amorphous InGaZnO₄, O atom (bonded to 1 Ga and 3 Zn; 3.35 Å from the defect) at interstitial H (charge -1; as a hydroxyl; nearest metals Ga at 2.4 Å, Ga at 2.5 Å, Ga at 2.7 Å, In at 2.8 Å and Ga at 2.9 Å); DFT (r2SCAN) (remark: such values missed their lab check; a learned potential made the glass; it may ionize in a larger cell; metals trap two of the electrons, and in HSE06 such forms are almost never as stable as charge +1); ¹⁷O quadrupole coupling C_Q (eQV_zz/h): -3.27 MHz; EFG asymmetry parameter η: 0.40